When an O atom (bonded to 1 In and 2 Ga at 1.84 to 2.10 Å) in a-InGaZnO4 (low density, 5.24 g/cc) (sample 5, generated by quenching, no defect introduced) is calculated with LAK on r²SCAN geometries (remark: such values missed their lab check; a learned potential made the glass), the oxygen-17 quadrupolar coupling C_Q is 4.93 MHz.